Task: estimate the DFT-r2SCAN result for orthorhombic InS4Y6 [Cmcm, no. 63].
Answer: CIE 1976 lightness 76, a* 0.00, b* value 16 and chroma (C*_ab) 16

Q: What does DFT-r2SCAN give for rhombohedral Al8LaY3 [R3m, no. 160]?
A: The CIE 1976 lightness is 83, the a* is -1, the b* value is 5 and the chroma (C*_ab) is 5.